formula, symmetry, theory, reflectivity (450 nm) [%], reflectivity (550 nm) [%], reflectivity (633 nm) [%], reflectivity (650 nm) [%]
Ti-Ir-Cu compound Ti5Ir6Cu, "Immm, orthorhombic", r²SCAN, 56, 55, 56, 56
Sc-Zr-Ti-Al compound ScZrTiAl, "P4/nmm, tetragonal", r²SCAN, 53, 62, 59, 58
Ta-Nb-Mo compound TaNb6Mo, "Cmmm, orthorhombic", r²SCAN, 57, 56, 57, 57
HfTi3N2, Amm2, r²SCAN, 48, 49, 48, 48
Y2Ir4ZnSn3, P-4m2, r²SCAN, 48, 51, 51, 51
yttrium nickel zinc phosphide Y2Ni4ZnP3, "P-4m2, tetragonal", r²SCAN, 43, 41, 46, 47
titanium telluride Ti2Te, "I4/mmm, tetragonal", r²SCAN, 56, 50, 55, 55
AuLaAsO, "P4/nmm, tetragonal", r²SCAN, 40, 28, 20, 19
Hf-Zr-Mo compound Hf4ZrMo, "C2/m, monoclinic", r²SCAN, 47, 48, 50, 51
Ti-Cu-Zn compound Ti2Cu2Zn, "I4/mmm, tetragonal", r²SCAN, 58, 62, 64, 64
Rh-Zn-Al compound Rh6ZnAl5, "Cmmm, orthorhombic", r²SCAN, 48, 48, 49, 50
Mg-Ni-Pt compound Mg8NiPt2, "Immm, orthorhombic", r²SCAN, 63, 57, 65, 66
lanthanum rhodium gallium germanide La2Rh4GaGe3, "P-4m2, tetragonal", r²SCAN, 47, 47, 50, 50
Sr-Ca-Ag compound SrCaAg3, "Cmcm, orthorhombic", r²SCAN, 65, 66, 68, 67
C15 Pt2Ca, -, r²SCAN, 52, 59, 59, 61
Ag-In-Ga compound Ag3In2Ga, "Cmcm, orthorhombic", r²SCAN, 76, 79, 80, 80